At the r²SCAN, for the best-conducting or the mean polarisation level, Mg2Cu3Si (P63/mmc) shows a lowest plasmon energy for the electric field along the most conductive direction or averaged over directions of 16.06 eV.